DFT results

* cubic sodium tungsten bronze Na3O12W4 [#204]: r2SCAN volume 11.9 Å³/atom
* Cr2Li4O16Ti3V3 [#8]: r2SCAN+U bulk modulus 157 GPa
* Lu5Se2S5 [C2/m]: r2SCAN magnetic moment 0.00 μB/atom
* Tb-Al compound TbAl3 [#166]: r2SCAN energy of the cheapest swap of two unlike atoms 3.36 eV
* In2TeSe4 [I4/m]: r2SCAN bulk modulus 19 GPa
* Hf2NbC2 [C2/c], dilute Sr solute: r2SCAN heat of solution of Sr 3.55 eV, heat of solution of Sr at saturation 3.55 eV, change of volume by one atom of Sr 8.8 Å³
* Cu30HSi2 [#123], no spin: r2SCAN volume 11.2 Å³/atom
* Ho4O4S3 [#38]: r2SCAN+rVV10 electron effective mass 0.38 m_e
* scandium germanide (Sc5Ge3) [#193], (0001) surface plane: r2SCAN+rVV10 work function 2.70 eV
* Co-Pd compound Co2Pd3 [#166]: r2SCAN bulk modulus 175 GPa
* 4H-Br2Cd, (10-10) surface plane: r2SCAN+rVV10 surface energy 0.32 J/m2
* As4MgSi2Zn [#82]: the study of doping limits (r2SCAN, against HSE06's band edges) n-type doping limit below the conduction-band bottom 0.34 eV, p-type doping limit above the valence-band top 0.18 eV, higher doping limit 0.34 eV
* sodium mercury germanide (NaHgGe) [#14], (010) surface plane: LDA surface energy 0.58 J/m2
* Ca-Ni-In compound CaNiIn4 [#63]: r2SCAN+rVV10 formation energy -0.39 eV/atom
* AsCuGeSe [#160]: r2SCAN+rVV10 density 5.61 g/cm³, energy above competing phases -4 meV/atom, cohesive energy 3.67 eV/atom, states at Fermi level 0.12 per eV per atom
* hexagonal close-packed Ti, (20-23) surface plane: r2SCAN+rVV10 surface energy 2.36 J/m2 [lab value: Ti (P63/mmc): mean surface energy 1.7 J/m²]